Computed values

TaGe₂ (tantalum germanide) in P6₂22, #180, +0.75% shear, axes [0001] and [11̄00] | MACE-MPA-0 (machine-learned potential) | lowest optical-branch frequency at the BZ center (negative for an imaginary mode) 104.0 cm⁻¹
Be5 S1 Te4 in R3m, #160 | GFN1-xTB (tight binding) | lowest optical-branch frequency at the BZ center (negative for an imaginary mode) 57.52 cm⁻¹